Calculated properties

amorphous In-Ga-Zn oxide (In:Ga:Zn = 2:3:1), In atom (bonded to 5 O at 2.04 to 2.14 Å), defect-free, quenched sample 4 by LAK on r²SCAN geometries (remark: such values missed their lab check, which had only other elements; a learned potential made the glass) -> quadrupole coupling C_Q of ¹¹⁵In 177 MHz